DFT results

Calculations on an ordered substitutional alloy with Ir occupying 1/16 of the Ru sites in Ru [P63/mmc] (neutral Ru15Ir cell of symmetry P-6m2, in tension along [0001], other stresses relaxed) with PBEsol (remark: not checked against measurements; earlier instabilities weren't tested; the pure host has one before its peak) yield an ideal tensile strength (first maximum of the true stress) of 46.6 GPa, a nominal tensile strain at the stress maximum of 11.5 % and a change in ideal tensile strength relative to the pure host of -2.3 %.
Calculations on an ordered substitutional alloy with Au occupying 1/16 of the Cu sites in Cu [Fm-3m] (neutral Cu15Au cell of symmetry Im-3m, in tension along [110], other stresses relaxed) with r2SCAN (remark: not checked against measurements; earlier instabilities weren't tested) yield an ideal tensile strength (first maximum of the true stress) of 4.82 GPa, a nominal tensile strain at the stress maximum of 7.5 % and a change in ideal tensile strength relative to the pure host of -11.3 %.